Formula  Symmetry  Method  Result
CuFeSi  Cmcm  SevenNet-l3i5 (machine-learned potential)  Hill shear modulus 13.21 GPa; VRH Young's modulus 38.19 GPa; Hill-averaged Poisson ratio 0.445; longitudinal sound speed in the polycrystalline material 4.434 km s⁻¹; speed of sound (shear waves, polycrystal) 1.392 km s⁻¹; Debye characteristic temperature from elastic data 206.3 K
AlInLi₂S₂SeTe  P1  PET-MAD-S 1.6 (machine-learned potential)  Hill shear modulus 18.41 GPa; VRH Young's modulus 47.33 GPa; Hill-averaged Poisson ratio 0.285; longitudinal sound speed in the polycrystalline material 4.119 km s⁻¹; speed of sound (shear waves, polycrystal) 2.257 km s⁻¹; Debye characteristic temperature from elastic data 258.0 K
Sc4IrPt2Zn  R-3m  PET-OMAD-S (machine-learned potential)  Hill shear modulus 45.55 GPa; VRH Young's modulus 122.2 GPa; elastic modulus C11 209.3 GPa; elastic modulus C12 97.82 GPa; elastic modulus C13 78.89 GPa; elastic modulus C33 225.8 GPa
GeSiO4  Cmmm  PBEsol  Hill shear modulus 166.5 GPa; VRH Young's modulus 412.2 GPa; Hill-averaged Poisson ratio 0.238; longitudinal sound speed in the polycrystalline material 9.563 km s⁻¹; speed of sound (shear waves, polycrystal) 5.610 km s⁻¹